DFT results

With GGA-PBEsol, we obtain for the (11-20) surface of Y2C electride (space group R-3m) (7.1 Å film) a density of states within about 0.2 eV of the Fermi energy of 0.916 states/eV per atom. Calculations on GeSi2 (space group P3m1) with GGA-PBEsol (remark: doubtful: it includes the strain energy of another functional's geometry) yield a heat of formation of 0.02 eV/atom. Calculations on hexagonal trirubidium arsenide (0001) (film 10.9 angstroms in thickness) with GGA-PBE yield a specific surface energy of 0.17 J/m². With EAM (force field), we obtain for monoclinic CoAg₂Cu (010) (space group C2/m) (film 6.7 angstroms in thickness) a specific surface energy of 1.30 J/m².